| formula | symmetry | method | remark | phonon thermal conductivity along a at 300 K from the BTE with HSE06 force constants [W m⁻¹ K⁻¹] | HSE06-BTE κ$_l$ ∥ b at 300 K [W m⁻¹ K⁻¹] | lattice thermal conductivity along the c axis at 300 K (BTE, HSE06) [W m⁻¹ K⁻¹] | directionally averaged lattice thermal conductivity κ$_L$ of the isotopically pure crystal at 300 K from the HSE06 phonon BTE [W m⁻¹ K⁻¹] | phonon thermal conductivity in the direction of highest conductivity at 300 K from HSE06 Boltzmann transport calculations [W m⁻¹ K⁻¹] |
|---|---|---|---|---|---|---|---|---|
| Sc3MoN4 | P2/c | DFT-HSE06 | without scattering by spins | 11.15 | 7.94 | 12.74 | 10.83 | 12.77 |